{"compound": "bond-switching model of amorphous SiO₂ at normal density", "system": "one He atom, bottleneck of one cell, ring = 9 Si + 9 O, d(bottleneck center–nearest atom) = 2.1 Å in the unperturbed host, guest–host d_min = 2.32 Å for He···O", "method": "PBE0-D3(BJ) on r2SCAN+rVV10 geometries", "remark": "the same calculation in r2SCAN+rVV10 missed its lab check on average over such films; the glass is a bond-switching model", "barrier to permeation (highest point of the easiest path through the glass, relative to the free gas) [eV]": 0.25, "barrier to diffusion (highest point of the easiest path through the glass, relative to the lowest site) [eV]": 0.31}
{"compound": "porous organosilicate glass (SiCOH) with two methyl groups to three Si (modelled as Si27C18O45H54)", "system": "one NH3 molecule, at one cell's bottleneck, centred 2.45 Å from the nearest atom of the undisturbed glass, closest contact H to H 2.29 Å", "method": "r2SCAN on r2SCAN+rVV10 geometries", "remark": "not checked against measurements; the glass is a bond-switching model; the top is approximate, as no saddle converged", "barrier to permeation (highest point of the easiest path through the glass, relative to the free gas) [eV]": -0.12, "barrier to diffusion (highest point of the easiest path through the glass, relative to the lowest site) [eV]": 0.18}